Calculated properties

[r2SCAN meta-GGA] ordered CdS0.25Se0.5Te0.25 [R3m, rhombohedral], neutral F interstitial, 48-atom supercell, elemental reference states: E_f = -2.12 eV
[r2SCAN+rVV10] MgTi2O4 [I41/amd, tetragonal], Mg-site Fe, site fraction 1/4: electronic density of states near the Fermi level (within about 0.4 eV) = 0.419 states/eV per atom, electron spin polarization in an energy window around EF = -12.10 %, total magnetic moment per cell = 3.122 μ_B, largest local spin magnetic moment μ_spin = 3.251 μ_B
[OFR2] Hf8Sn [I4/mmm, tetragonal]: electronic density of states near the Fermi level (within about 0.2 eV) = 0.989 states/eV per atom
[r2SCAN+D3(BJ)-ATM] (100) Ga4Al2AsSb5 surface [C2, monoclinic], thickness t = 6.4 Å: valence band maximum below the vacuum level = 5.03 eV
[PBEsol+DMFT] PdAuO2 [P63/mmc, hexagonal], Au-site Ga, site fraction 1/8: max. long-lived d moment (PM state) = 1.091 μ_B, highest instantaneous on-site magnetic moment of the d electrons = 1.450 μ_B
[GGA-PBEsol] HfVGa [P4/nmm, tetragonal]: calculated band-gap energy = 0.00 eV
[HSE06 hybrid DFT] 2H-AgAlO2, Al-site Au, site fraction 1/8: calculated widest DOS gap near the Fermi level EF = 0.970 eV, calculated ε(lowest unoccupied) − ε(highest occupied) = 0.000 eV [expt.: undoped AgAlO2 (orthorhombic β, Pna21): band gap = 2.95 eV]
[SevenNet-0 (machine-learned potential)] Y3Sc2InN6 [Cmmm, orthorhombic]: lowest zone-centre optic mode frequency (negative when imaginary) = 109.7 cm^-1
[DFT-LDA] (001) MoPt2 surface [Immm, orthorhombic], thickness t = 4.1 Å: surface energy = 3.28 J/m^2
[HSE06 hybrid DFT] CaS2O6, Sc substituting for Ca in a sheet, 1 in 4: calculated widest DOS gap near the Fermi level EF = 5.410 eV, calculated ε(lowest unoccupied) − ε(highest occupied) = 1.962 eV, total magnetic moment per cell = 1 μ_B, largest local spin magnetic moment μ_spin = 0.705 μ_B
[DFT-LDA] HfIn2 [Cmmm], (010) surface, 20.2 Å film (remark: doubtful: it includes the strain energy of another functional's geometry): surface energy = 1.39 J/m^2
[GGA-PBEsol] Rh3NiZn4 [P4/mmm], Ir substituting for Rh (8-fold site), 1 in 12 (remark: doubtful): electronic density of states near the Fermi level (within about 0.4 eV) = 0.645 states/eV per atom
[GGA-PBEsol] TiNb2V [F-43m], (110) surface, 4.5 Å film: work function φ = 4.38 eV
[HSE06 hybrid DFT] ordered Sn0.25Ge0.75Se0.875Te0.125 [Cm, monoclinic], Ge-site Al (site 1 of 5), site fraction 1/12: calculated widest DOS gap near the Fermi level EF = 0.329 eV, calculated ε(lowest unoccupied) − ε(highest occupied) = 0.329 eV, total magnetic moment per cell = 1 μ_B, largest local spin magnetic moment μ_spin = 0.204 μ_B
[GGA-PBEsol] BaSr3Pd [Pm-3m, cubic]: ΔHf = -0.25 eV per atom
[r2SCAN+rVV10] ordered GaP0.2As0.6Sb0.2 [R3m, rhombohedral], As-site Bi (site 1 of 3), site fraction 1/12: substitution energy = 1.28 eV
[HSE06 hybrid DFT] TiMoAl2 [Imm2, orthorhombic]: calculated band-gap energy = 0.00 eV
[r2SCAN meta-GGA] Sc2ZrCo3 [P4/mmm, tetragonal]: electronic density of states near the Fermi level (within about 0.2 eV) = 0.377 states/eV per atom, electron spin polarization in an energy window around EF = 44.55 %, largest local spin magnetic moment μ_spin = 1.221 μ_B
[HISS] NaGeBiTe3 [P3m1], (11-20) surface, 4.3 Å film: calculated band-gap energy = 2.03 eV
[r2SCAN meta-GGA] YNi4P2 [P42/mnm, tetragonal]: ΔHf = -0.87 eV per atom
[vdW-DF2] WCo3Ni4 [I4/mmm, tetragonal]: electronic density of states near the Fermi level (within about 0.4 eV) = 1.156 states/eV per atom, electron spin polarization in an energy window around EF = -32.12 %, largest local spin magnetic moment μ_spin = 1.615 μ_B
[HSE06 hybrid DFT] WAl12 [Im-3, cubic], W-site Rh, site fraction 1/4 (remark: doubtful): substitution energy = -2.09 eV
[HSE06 hybrid DFT] Hf3GaN [Cmcm, orthorhombic]: electronic density of states near the Fermi level (within about 0.2 eV) = 0.379 states/eV per atom
[DFT-LDA] Mg3Zr2Ga3 [Pmmm, orthorhombic], Mg-site Ag (site 1 of 3), site fraction 1/12 (remark: doubtful: it includes the strain energy of another functional's geometry): substitution energy = -0.24 eV